The reaction N-AlEt2* + N2H4 → N-AlEt(NHNH2)* + C2H6 (co-reactant's ligand exchange; following N-H* + AlEt3 → N-AlEt2* + C2H6; the grafted Al is bonded to one N and two NH2 of the surface) on (0001) surface of β-Si3N4 covered with NH2 (6.0 nm⁻²) and NH (6.0 nm⁻²) (in-plane supercell area of 1.50 nm²) was studied in transition-state theory on HSE06-D3(BJ)//r2SCAN+rVV10 (remark: r2SCAN+rVV10 missed its lab check on barriers; a higher saddle may lie on the way), where its log10 of the rate constant of crossing the barrier in s⁻¹ (from the adsorbed state, 100 °C) equals -6.7, its log10 of the rate constant of crossing the barrier in s⁻¹ (from the adsorbed state, 200 °C) equals -2.6, its log10 of the rate constant of crossing the barrier in s⁻¹ (from the adsorbed state, 300 °C) equals 0.1 and its log10 of the rate constant of crossing the barrier in s⁻¹ (from the adsorbed state, 400 °C) equals 2.0.
A surface Mo atom (bonded to 10 Mo, and to Cl of the adsorbate; level with the adsorbate-free surface's top heavy atom; one of 10 alike) beside reacted WCl6 (split into Cl2W (on Mo) and 4 × Cl (on Mo)) on bare Mo(110) surface (surface coverage 0.89 nm⁻²) was studied in PBEsol ΔSCF on r2SCAN+rVV10 geometries (remark: its lab check passed, but had no case like this; other products may be lower), where its core-level Mo 3d5/2 binding energy (from the Fermi level, calibrated to one measured line) equals 227.74 eV and its core-level Mo 3d5/2 binding-energy shift (relative to the substrate's own line) equals -0.16 eV.
Pd on an interstitial site at the 90° Lomer dislocation in Ge (Fd-3m, No. 227) (Burgers vector 1/2⟨110⟩, line along ⟨110⟩, glide plane (001), core structure: 5/7 ring, one defect per 16.1 Å of line) was studied in HSE06 on r2SCAN geometries (remark: not checked against measurements; an electronic state is unsure; the crystal between the cell's cores is strongly sheared), where its most stable charge state (at the core, Fermi level 12% of the way up the gap) equals 0.00 e and its most stable charge state (in the bulk, Fermi level 12% of the way up the gap) equals 0.00 e.
Within detailed balance with unit sticking on optB88-vdW//rev-vdW-DF2, CHCNH2 adsorbed on Al/Cu-terminated θ-CuAl2(101) (remark: the same calculation in rev-vdW-DF2 missed its lab check on binding energies) is found to have a log10 of the desorption rate constant in s⁻¹ (200 °C) of -8.2, a log10 of the desorption rate constant in s⁻¹ (300 °C) of -3.6 and a log10 of the desorption rate constant in s⁻¹ (400 °C) of -0.4.
Within r2SCAN meta-GGA, a Ga atom (bonded to 5 O; 3.25 Å from the defect) at interstitial H (charge +1; as a hydroxyl; nearest metals Zn at 2.5 Å, Ga at 2.6 Å, In at 2.6 Å, Ga at 2.8 Å and Ga at 2.8 Å) in a-InGaZnO (In:Ga:Zn = 1:4:1) (remark: such values missed their lab check; a learned potential made the glass; includes a lasting rearrangement of the glass) is found to have a quadrupole coupling C_Q of ⁷¹Ga of -37.0 MHz and a field-gradient asymmetry η of 0.26.
B on Si's site next to interstitial Li in α-quartz SiO2 (P3221) (charge +1, spin 1/2, about C1 symmetry, nucleus: O with 2 Si at 1.60 to 1.63 Å, 2.51 Å from the atom with the most spin) was studied in PBEsol on HSE06 geometries, where its isotropic ¹⁷O hyperfine coupling a equals -1.83 MHz, its axial ¹⁷O hyperfine coupling b (A∥ = a + 2b) equals -19.6 MHz, its quadrupole coupling eQVzz/h of ¹⁷O equals -4.51 MHz and its net spin on the atom (in its Voronoi cell) equals 0.116 electrons.
Within DD-PBE0 on HSE06 geometries, a substitutional Mg dopant complexed with a substitutional O dopant in cubic diamond (C) (charge 0, spin 1, about Cs symmetry, nucleus: Mg with 1 O at 1.73 Å and 10 C at 1.83 to 2.59 Å, part of the defect, 2.43 Å from the atom with the most spin) (remark: the ground state is unsure; the isotropic part lacks core polarization) is found to have an isotropic ²⁵Mg hyperfine coupling a of 3.51 MHz and an axial ²⁵Mg hyperfine coupling b (A∥ = a + 2b) of -2.34 MHz.
Within HSE06 on r2SCAN geometries, an In atom (bonded to 6 O; 3.67 Å from the defect) at an O vacancy (charge 0; the missing O was bonded to 1 In and 2 Zn; nearest metals Zn at 1.6 Å, Zn at 1.6 Å, In at 1.8 Å, In at 3.1 Å and In at 3.6 Å) in amorphous oxide of In and Zn in the atomic ratio 5:1 (remark: such values missed their lab check, which had only other elements; a learned potential made the glass) is found to have a quadrupole coupling C_Q of ¹¹⁵In of -333 MHz.
An O atom (bonded to 2 In and 2 Ga; 3.63 Å from the defect) at an O vacancy (charge 0; the missing O was bonded to 2 In, 1 Ga and 1 Zn; nearest metals Zn at 1.7 Å, In at 2.1 Å, In at 2.1 Å, Ga at 2.5 Å and In at 3.3 Å) in amorphous In-Ga-Zn oxide (In:Ga:Zn = 1:2:1) was studied in r2SCAN meta-GGA (remark: not checked against measurements; a learned potential made the glass; with the core hole its sign may differ), where its initial-state O 1s binding-energy shift (relative to its element's mean in the defect-free film) equals 0.15 eV and its initial-state O 1s binding-energy shift (relative to the same atom without the defect) equals 0.03 eV.
Within r2SCAN meta-GGA, a Ga atom (bonded to 5 O; 3.37 Å from the defect) at interstitial H (charge -1; as a hydroxyl; nearest metals Ga at 2.4 Å, Ga at 2.5 Å, Ga at 2.8 Å, Ga at 3.0 Å and Ga at 3.0 Å) in glassy Ga2O3 (remark: such values missed their lab check; a learned potential made the glass; metals trap two of the electrons; includes a lasting rearrangement of the glass; the sign means little, as η is near 1) is found to have a quadrupole coupling C_Q of ⁷¹Ga of -19.0 MHz and a field-gradient asymmetry η of 0.99.
A C atom (bonded to 3 H and C) of intact adsorbed EtOH on hydroxylated α-Al2O3(0001) substrate with 5.1 × 10¹⁴ terminal and 5.1 × 10¹⁴ bridging OH groups per cm² (surface coverage 0.73 nm⁻²) was studied in r2SCAN ΔSCF on r2SCAN+rVV10 geometries (remark: a bond of the surface opens), where its core-level C 1s binding energy (from the vacuum level of the adsorbate-free surface, calibrated to one measured line) equals 291.36 eV.
Randomly placed F atoms on Co sites in CoSi2 (Fm-3m) (5.8 per 100 lattice sites, or 17% of the Co sites, atoms at rest, averaged over directions) was studied in LDA + Kubo-Greenwood on PBEsol geometries (remark: many defects may have changed form on relaxing; not fully relaxed), where its residual resistivity equals 175 μΩ cm and its residual resistivity per defect concentration equals 30 μΩ cm per % of sites.
Within HISS + transition-state theory with a kT/h prefactor, a Si dangling bond (backed by two Si and one O) near the interface of HfO2 on Si(001) (0.4 Å into the Si from interface 1, the upper (001) face of Si against HfO2, total charge 0, reaction: Si-H + NH3 → Si-NH2 + H2) (remark: one path at one site in one model; the products have a lower arrangement; not checked against measurements) is found to have a log10 of the zero-point-corrected reverse rate per second (at 125 °C) of -9.4 and a log10 of the zero-point-corrected reverse rate per second (at 400 °C) of -0.1.
Within PW6B95-D3(BJ)//ωB97X-D3(BJ), the protolysis reaction In(CH3)3(g) + HN(CH3)2(g) → In(N(CH3)2)(CH3)2(g) + CH4(g) is found to have a reaction enthalpy at 298 K of -48.3 kJ/mol.
Interstitial As in Zn2SnO4 (P4122) (in the growth that favours it most, with chemical potentials relative to the elements of 0 eV for As) was studied in r2SCAN with HSE06 band edges (remark: a lower state may be missing; an unsure finite-size correction; not checked against measurements), where its formation energy with Fermi level at valence band top (charge +4) equals -4.68 eV, its formation energy with Fermi level at valence band top (charge +3) equals -3.45 eV and its formation energy with Fermi level in mid gap equals 1.46 eV.
Within r2SCAN+rVV10, a RhAl(110)/Pca2_1-HfO2(001)/RhAl(110) heterostructure under short-circuit boundary conditions (8 cation planes thick, CsCl-type RhAl strained to fit the film, abrupt single-domain model, polarization counted from cubic fluorite, polarized from bottom to top, with one O moved from the film's outermost layer into the electrode at the top interface, one per 79 Å², neutral cell, planes counted from the interface that the polarization points away from) (remark: not checked against measurements; an electrode reconstructed) is found to have a density of states at the Fermi level in cation plane 1 of 0.078 per eV per cation, a density of states at the Fermi level in cation plane 2 of 0.0043 per eV per cation, a density of states at the Fermi level in cation plane 3 of 0.00027 per eV per cation, a density of states at the Fermi level in cation plane 4 of 2.3e-05 per eV per cation, a density of states at the Fermi level in cation plane 5 of 2.9e-05 per eV per cation and a density of states at the Fermi level in cation plane 6 of 0.00034 per eV per cation.
Within rev-vdW-DF2, atomic C on the mixed Al/Ru-terminated RuAl(110) surface is found to have a net Bader charge on the adsorbate of -0.84 e, a work function change on adsorption (one adsorbate per 1.01 nm²) of 0.18 eV and a highest harmonic wavenumber of the adsorbate of 619 cm-1.
Within BEEF-vdW on rescaled rev-vdW-DF2 geometries, outward diffusion of S at the Si/Ti-terminated TiSi(210) surface (axes b < c < a, 1.0 S atoms/nm², from its most stable site up to 2.15 Å deep to that on the surface) (remark: not checked against measurements; metastable, as a structure with a displaced host atom lies over 1 eV lower; the saddle leads to a state with a displaced host atom) is found to have an overall barrier (without zero-point energy) of 0.20 eV.
Within RPBE//rev-vdW-DF2, the reaction Si2H6* → 2 SiH3* on Co/Si-terminated CoSi(100) precovered with 1.3 iPr-amd per nm² (1.56 nm² cell, iPr-amd: N,N'-diisopropylacetamidinate) (remark: not checked against measurements; it may split as it lands) is found to have a reaction energy (each species adsorbed separately) of -0.73 eV.
Ga1 Sb1 (F-43m, No. 216) (relaxed [111] tensile loading at a fixed hydrostatic pressure of 4 GPa, with the pressurized crystal as the stress and strain reference) was studied in r2SCAN meta-GGA, where its stiffness of the softest long-wavelength acoustic wave (at 17.5% tensile strain) equals 8.3 GPa.
Within harmonic transition-state theory on RPBE//rev-vdW-DF2, the reaction Ni(CH2CHCH2)(Cp)* → Ni(cyclo[CCHCHCHCH])(CH2CHCH2)* + H* on Al/Ni-terminated NiAl(110) precovered with 12.8 Al per nm² (in-plane cell area 0.94 nm²) (remark: the surface itself rearranges; an adsorbate's ring lies on the surface, and has nearly left its metal; an adsorbed state may be short-lived; a lower path, on which other bonds change too, may exist) is found to have a log10 of the backward rate constant in s⁻¹ (300 °C, per site at unit coverages) of -5.9.
A Pt-on-Al substitution in rhombohedral AlF3 was studied in r2SCAN meta-GGA (remark: this charge state isn't settled), where its distance from the Pt atom to its nearest neighbour, F (charge +1) equals 1.94 Å, its displacement of the Pt atom from the lattice site (charge +1) equals 0.01 Å, its distance from the Pt atom to its nearest neighbour, F (charge 0) equals 1.98 Å, its displacement of the Pt atom from the lattice site (charge 0) equals 0.01 Å, its distance from the Pt atom to its nearest neighbour, F (charge -1) equals 2.14 Å and its displacement of the Pt atom from the lattice site (charge -1) equals 0.00 Å.
Within r2SCAN+rVV10, the ligand transfer Cl* + Hhfac → hfac* + HCl, which hands hfac to the added Co atom (originally bonded to 4 Cl) on CoCl2(10-14) with a single CoCl2 unit added (surface area of 1.49 nm² per cell) is found to have a length of the new O-Co bond in the product of 1.94 Å.
Mn substituting for Al at the Al3Sc(111)/Ti-terminated TiN(111) coincidence interface (one solute per 0.87 nm² of interface, lattice-matched at 1:4 surface cells with a 0° twist, mismatch strain of -3.4% and -3.4% taken up by TiN) was studied in r2SCAN meta-GGA (remark: not checked against measurements; an idealized interface, with no sites tried inside the TiN; the conductor would break within itself first), where its free-surface segregation energy from a substitutional site in bulk Al3Sc (negative if bound) (solute on the Al3Sc fracture surface) equals 0.23 eV.